First-principles data

Q: What does DFT (PBEsol) give for IrCo (R-3m) (-1.6% biaxial strain in the (11-20) plane)?
A: The relative change in the (11-20) interplanar spacing is 0.963 %.

Task: estimate the DFT (PBEsol) result for hexagonal La2Ni2I (P-6m2) (-0.75% isotropic strain within the (11-20) plane).
Answer: relative change in the (11-20) interplanar spacing 0.986 %

Task: estimate the DFT (PBEsol) result for hexagonal Fe2CoNi (P-6m2) (+2% isotropic strain within the (11-20) plane).
Answer: relative change in the (11-20) interplanar spacing -1.635 %

Q: What does DFT (PBEsol) give for rhombohedral ordered Tl2CTe0.5Se0.25S0.25 (R3m) (-1% isotropic strain within the (11-20) plane)?
A: The relative change in the (11-20) interplanar spacing is 0.897 %.